Simulation summary

crystal	symmetry	system	functional	remark	result
monoclinic SrO₂	C2/c	electrons	HSE06+SOC	-	maximum power factor divided by relaxation time at 300 K 34 ×10¹⁰ W/(m K² s); maximum power factor divided by relaxation time at 600 K 77 ×10¹⁰ W/(m K² s); maximum power factor divided by relaxation time at 900 K 110 ×10¹⁰ W/(m K² s)
monoclinic Ga₂Te₂Se	Cc	-	r2SCAN and r2SCAN+rVV10	-	maximum Pockels coefficient r_max 7.61 pm/V; max. electro-optic FOM (n³r) 211 pm/V; maximum n³r/ε with ε along the applied field 17.1 pm/V
tetragonal BeSiSb₂	I4̄2d	holes	HSE06+SOC	-	thermopower S with 1e+18 carriers/cm³ at 600 K 493 uV/K; thermopower S with 1e+19 carriers/cm³ at 600 K 300 uV/K; thermopower S with 1e+20 carriers/cm³ at 600 K 134 uV/K
tetragonal DyNiB₄	I4/mmm	-	r2SCAN	-	average self-force constant of Dy 141 N/m; average self-force constant of Ni 232 N/m; average self-force constant of B 287 N/m
monoclinic ordered AuTe₀.₅S₀.₅	Cm	calculated at 600 K	r2SCAN+rVV10	-	frequency below which phonons contribute 50% of κL in 100 nm grains 37 1/cm; frequency below which phonons contribute 90% of κL in 100 nm grains 82 1/cm
PuH2CP2O6	C2/m	-	r2SCAN	-	mass-specific isochoric heat capacity at 298 K 0.409 kJ/(kg K)
orthorhombic Ba₂BiVO₆	Cmc2₁	-	r2SCAN	signs depend on the cell's orientation	piezoelectric matrix element d15 (strain-charge form) -5.4 pC/N; piezoelectric matrix element d24 (strain-charge form) -13.7 pC/N; piezoelectric matrix element d31 (strain-charge form) 0.5 pC/N; piezoelectric matrix element d32 (strain-charge form) 2.7 pC/N; piezoelectric matrix element d33 (strain-charge form) 2.2 pC/N
LuAuSi	P-6m2	-	HSE06+SOC	-	number density of carriers of each sign without doping at 300 K 4.3e+20 per cm³; number density of carriers of each sign without doping at 600 K 4.6e+20 per cm³; number density of carriers of each sign without doping at 900 K 5.1e+20 per cm³
orthorhombic Sr₂CeO₄	Pbam	calculated at 600 K	r2SCAN	-	lattice contribution to the thermal conductivity along a within one grain of size 100 nm 2.1 W/m·K; κL ∥ b (within one 100 nm grain) 2.1 W/m·K; lattice thermal conductivity κL of an individual 100 nm crystallite along the c axis 3.2 W/m·K
NaLa(CO3)2	Pmc21	-	r2SCAN	-	vibrational free energy F_vib at T = 50 K 99 meV/atom; vibrational free energy F_vib at T = 100 K 97 meV/atom; vibrational free energy F_vib at T = 200 K 88 meV/atom; vibrational free energy F_vib at T = 298 K 71 meV/atom; vibrational free energy F_vib at T = 600 K -9 meV/atom; vibrational free energy F_vib at T = 1000 K -166 meV/atom
orthorhombic YCuSnSeS₂	Cmcm	holes	r2SCAN+SOC	The undoped crystal's own electrons and holes change the coefficient by 10 μV/K or more up to 10¹⁸ per cm³ at 900 K, and the second set's often at heavier doping and lower temperature too. Those values hang on the gap, and on giving electrons and holes the same relaxation time. r2SCAN usually makes a gap too narrow. HSE06 gives these bands a gap of 1.69 eV	maximum power factor divided by relaxation time at 300 K 16 ×10¹⁰ W/(m K² s); maximum power factor divided by relaxation time at 600 K 28 ×10¹⁰ W/(m K² s); maximum power factor divided by relaxation time at 900 K 38 ×10¹⁰ W/(m K² s)
orthorhombic SrYCuSe₂S	Cmcm	-	r2SCAN	-	ωLO,max 304 1/cm